Simulation summary

At the DFT-r2SCAN level, LaPdGa$_{11}$ (space group C2/m) shows a reflectance at a wavelength of 450 nm of 76 %, a reflectance at a wavelength of 550 nm of 76 %, a reflectance at a wavelength of 633 nm of 78 % and a reflectance at a wavelength of 650 nm of 78 %.